the oxidation of GeH3–SiH3 (SiGe model cluster) at the Ge–Si bond by CH3COOOH(aq) (3 further explicit waters, etchant at 1 mol/L, one-step oxidation) was studied in r²SCAN-D4/SMD//B3LYP-D4 (remark: this method missed its lab check), where its Gibbs free energy of the reactant complex relative to the separated reactants at 25 °C equals 24.9 kJ mol⁻¹, its Gibbs energy of the transition state relative to the separated reactants (Ge-O forms, Si-O forms, Ge-Si breaks, O-O breaks and H transfer, 25 °C) equals 72.4 kJ/mol and its product-complex free energy at 25 °C, referenced to the free reactants equals -394.2 kJ mol⁻¹.
F⁻-induced Si–N bond scission in Si(NHSiH3)2F-NHSiH3 (a cluster representing silicon nitride) in water (3 further explicit waters, etchant at 1 mol/L, associative path) was studied in PBE0-D3(BJ)/SMD//B3LYP-D4 (remark: this method missed its lab check), where its Gibbs free energy of the reactant complex relative to the separated reactants at 25 °C equals 22.8 kJ mol⁻¹, its first transition-state free energy with respect to infinitely separated reactants (silicon–oxygen bond formation and hydrogen transfer, 25 °C) equals 71.2 kJ mol⁻¹, its free-energy difference at 25 °C (first intermediate, an adduct, minus separated reactants) equals 43.6 kJ mol⁻¹, its TS2 free energy vs. free reactants (2 H transfers, 25 °C) equals 70.3 kJ mol⁻¹, its ΔG of the second intermediate vs. separated reactants (adduct, 25 °C) equals 36.4 kJ mol⁻¹ and its ΔG‡ for Si-F bond formation via TS3 measured from the separated reactants at 25 °C equals 90.3 kJ mol⁻¹.